Calculated properties

Calculations on orthorhombic Ta-V compound Ta5V (Cmmm, orthorhombic) with WC yield a density of states within about 0.2 eV of the Fermi level of 1.466 states/eV per atom.
Calculations on orthorhombic ordered GaP0.2As0.6Sb0.2 (Imm2, orthorhombic) with DFT-PBEsol (remark: doubtful: the gap is so narrow that the bands may be inverted) yield a hole mass (harmonic mean over directions) of 0.063 m_e.
Calculations on monoclinic Tl2YLuTe3S (Pm, monoclinic) (cell parameters taken from LaYTl2Te3S) with DFT-HSE06 yield a computed band gap of 1.59 eV.
With DFT-r2SCAN, we obtain for CdBeZn2S4 (P3m1) (on the lattice of MgBeZn2S4) (remark: without LO-TO splitting) a highest zone-center phonon of 610 cm-1.
With MACE-MPA-0 (machine-learned potential), we obtain for In3AlSb2As2 (R3m) (+1.2% biaxial strain in the (0001) plane) an energy relative to the unstrained cell of 2.468 meV/atom and a mean in-plane stress, positive in tension of 1.051 GPa.
With HISS, we obtain for trigonal Al3BN2P2 (P3m1, trigonal) (remark: doubtful) a computed smallest direct gap of 0.480 eV.
Calculations on tetragonal BaIn2Te4 (barium indium telluride) (P4/nbm, tetragonal) with PET-OMAD-S (machine-learned potential) (remark: without LO-TO splitting) yield a highest zone-center phonon of 189 cm-1.
With DFT-r2SCAN, we obtain for tetragonal SrNaN (strontium sodium nitride) (I4mm, tetragonal) a formation energy of 0.15 eV/atom.